Computed values

At the SevenNet-0 (machine-learned potential) level, a neutral N vacancy (site 5 of 8) in GeSi2N4 [Pm] (28-atom cell, from the pure elements) shows a formation energy of 4.14 eV.
At the SCAN level, a neutral In-on-Al antisite defect in AlScInLuO₆ [R3, no. 146] (40-atom simulation cell, with respect to the elemental phases) (remark: doubtful: it includes the strain energy of another functional's geometry) shows a formation energy of 4.05 eV.
According to r2SCAN, a neutral Si-on-Ge antisite (site 7 of 7) in SiGe7 [P3m1] (32-atom cell, Ge-rich) has a formation energy of -0.15 eV.
According to SevenNet-l3i5 (machine-learned potential), a neutral Ti vacancy in A15 IrTi₃ (Ir-rich limit, 32-atom supercell) has a formation energy of 0.78 eV.
According to r2SCAN, a neutral Mg vacancy in MgCN₂ [R3̄m, no. 166] (32-atom simulation cell, with respect to the elemental phases) has a formation energy of 7.33 eV.
According to WC, a neutral Ga-on-Sb antisite defect (site 1 of 2) in Ga₄PAsSb₂ [P1, no. 1] (32-atom simulation cell, with respect to the elemental phases) (remark: doubtful: it includes the strain energy of another functional's geometry) has a formation energy of 0.89 eV.
According to r²SCAN+D3(BJ), a neutral S vacancy in Sn2SeS3 [P-3m1] (36-atom cell, from the pure elements) has a formation energy of 2.23 eV.
At the MACE-MPA-0 (machine-learned potential) level, a neutral Nb-on-Zr antisite defect in NbZrC₂ [R3̄m, no. 166] (28-atom simulation cell, with respect to the elemental phases) shows a formation energy of 0.75 eV.